Calculated properties

formula; space group; system; theory; remark; result
Cd3Mg2SeTe4; #160; (10-10) biaxial strain, ε = +1.6%; PBEsol; without LO-TO splitting; top optical phonon 290 cm-1
Ni2Co2RhNb; #44; -; PET-OMat-S (machine-learned potential); -; energy of formation -0.18 eV/atom
Cr3Ru; Immm; -; PBEsol; -; "transverse speed of sound in a polycrystal 3.765 km/s; elastic Debye temperature 550.4 K"
ordered Mg0.25Cd1.75C; #215; -; HISS; doubtful: the cell and its end members may not have kept one structure; energy of mixing from Mg2C and Cd2C in the Fm-3m structure -6.305 meV/atom
InZr2N MAX phase; -; (11-20) biaxial strain, ε = +2%; PET-OMAD-S (machine-learned potential); without LO-TO splitting; top optical phonon 524 cm-1
GaIn4N5; Imm2; -; r²SCAN; -; energy of formation -0.17 eV/atom
Sr2BaSiO5; #69; -; HSE03; -; theoretical band gap 4.66 eV
NbBiPb2O6; #123; -; r2SCAN+rVV10; -; energy of formation -1.63 eV/atom
HfScN2; #166; -; r²SCAN; -; energy of formation -2.12 eV/atom
CdLi2SiSe2Te2; #42; -; LDA; without LO-TO splitting; top optical phonon 409 cm-1
WAu5; P2/m; -; r2SCAN+D3(BJ); doubtful: the cells may be in different spin or electronic states, so their differences needn't come from the stated change; density of states within about 0.4 eV of the Fermi level 0.744 states/eV per atom
BaInGeH; P3m1; -; vdW-DF-C09; -; volume 23.3 Å³/atom
NiLiTe2; #166; -; PBEsol; -; "elastic constant C13 35.43 GPa; elastic constant C33 52.33 GPa; elastic constant C44 20.65 GPa; Drude plasma energy (mean over directions) 4.904 eV; Drude plasma energy (in the basal plane) 5.351 eV; Drude plasma energy (along c) 3.857 eV"
La2TiNbGe2; P-4m2; -1% biaxial strain in the (001) plane; HSE06; -; lowest optical phonon at the zone centre (negative if imaginary) 82.66 cm⁻¹
Ga6N2P2BiSb; #1; -; PBEsol; -; "density of states within about 0.4 eV of the Fermi level 0.178 states/eV per atom; highest zone-centre vibration of the computed cell 564.7 cm⁻¹; energy of mixing from Ga3NPSb and Ga3NPBi in the Cm structure 4.396 meV/atom"
InPt2Y2; #71; -; LDA; -; energy of formation -1.06 eV/atom